{"compound": "As1 Bi2 Ru6 Sb1 Ti4", "space_group": "Cm", "system": "(001)-plane biaxial strain: -1%", "method": "r2SCAN", "volume [Å³/atom]": 16.8}